At the B2GP-PLYP-D3(BJ)//ωB97X-D3(BJ) level, the gas-phase dissociative ionization e⁻ + SiH3(OPh) → SiH2(OPh) + H⁺ + 2 e⁻ (remark: not checked against measurements) shows a thermochemical threshold E_th(0 K) of 17.43 eV.
According to B2GP-PLYP-D3(BJ)//ωB97X-D3(BJ), the gas-phase dissociative ionization e⁻ + BMe(NEtMe) → BMe⁺ + NEtMe + 2 e⁻ (remark: not checked against measurements) has a thermochemical threshold E_th(0 K) of 12.80 eV.
According to PBE0-D3(BJ)//ωB97X-D3(BJ), the dipolar dissociation (DD) channel e⁻ + SiF(NH3) → F⁻ + [Si(NH3)]⁺ + e⁻ (gas phase) (remark: not checked against measurements) has a thermochemical threshold E_th(0 K) of 9.03 eV.
According to PBE0-D3(BJ)//ωB97X-D3(BJ), the gas-phase dissociative ionization e⁻ + HfCl3(OtBu) → HfCl2(OtBu)⁺ + Cl + 2 e⁻ (remark: not checked against measurements) has a thermochemical threshold E_th(0 K) of 12.16 eV.
At the ωB97M-V//ωB97X-D3(BJ) level, the reaction WH2F(g) + e⁻ → WH2(g) + F⁻(g) (remark: not checked against measurements) shows a thermochemical threshold E_th(0 K) of 2.53 eV.
According to ωB97M-V//ωB97X-D3(BJ), electron ionization of gaseous CHF2CF2CH2F with neutral loss of CHF2CF2 to leave CH2F⁺ and 2 free electrons (parent molecule: 1,1,2,2,3-pentafluoropropane) has a thermochemical threshold E_th(0 K) of 13.01 eV.
According to B2GP-PLYP-D3(BJ)//ωB97X-D3(BJ), the gas-phase dissociative electron attachment e⁻ + GaH3(OH2) → GaH2(OH2)⁻ (as loosely held pieces) + H (remark: not checked against measurements) has a thermochemical threshold E_th(0 K) of 2.23 eV.
According to r²SCAN-D4//ωB97X-D3(BJ), the gas-phase dissociative ionization e⁻ + GeMe(SiH3) → GeMe⁺ + SiH3 + 2 e⁻ (remark: not checked against measurements) has a thermochemical threshold E_th(0 K) of 9.39 eV.
At the ωB97M-V//ωB97X-D3(BJ) level, the gas-phase dissociative electron attachment e⁻ + MoCp(CO)(NO) → MoCp(CO)⁻ + NO (remark: not checked against measurements; far from the other functionals; a ground state's spin is unsure) shows a thermochemical threshold E_th(0 K) of 2.22 eV.
According to r²SCAN-D4//ωB97X-D3(BJ), the gas-phase DEA channel SnF4(C2H4) + e⁻ → SnF3(C2H4)⁻ (as loosely bound fragments) + F (remark: not checked against measurements) has a thermochemical threshold E_th(0 K) of 0.70 eV.
According to B2GP-PLYP-D3(BJ)//ωB97X-D3(BJ), the gas-phase electron-impact dissociative ionization e + InCl2(NSi2H6) → InCl2⁺ + NSi2H6 + 2e (remark: not checked against measurements) has a thermochemical threshold E_th(0 K) of 11.47 eV.
According to r²SCAN-D4//ωB97X-D3(BJ), electron ionization of gaseous Rh(CO)(PF3) with neutral loss of Rh(CO) to leave PF3⁺ and 2 free electrons (remark: not checked against measurements) has a thermochemical threshold E_th(0 K) of 12.85 eV.
According to PBE0-D3(BJ)//ωB97X-D3(BJ), the gas-phase dissociative ionization e⁻ + ZrCl3(NMe2) → ZrCl2(NMe2) + Cl⁺ + 2 e⁻ (remark: not checked against measurements) has a thermochemical threshold E_th(0 K) of 17.93 eV.
According to r²SCAN-D4//ωB97X-D3(BJ), the gas-phase dissociative ionization e⁻ + In(SiMe3)Cl2 → In(SiMe3)Cl⁺ (rearranged) + Cl + 2 e⁻ (remark: not checked against measurements) has a thermochemical threshold E_th(0 K) of 9.08 eV.
At the ωB97M-V//ωB97X-D3(BJ) level, TiF4⁻ formation through loss of neutral CO in DEA to gaseous TiF4(CO) (remark: not checked against measurements) shows a thermochemical threshold E_th(0 K) of -1.64 eV.
According to r²SCAN-D4//ωB97X-D3(BJ), the dipolar dissociation (DD) channel e⁻ + ReOBr → O⁻ + [ReBr]⁺ + e⁻ (gas phase) (remark: not checked against measurements; includes a large, rough spin-orbit shift) has a thermochemical threshold E_th(0 K) of 13.11 eV.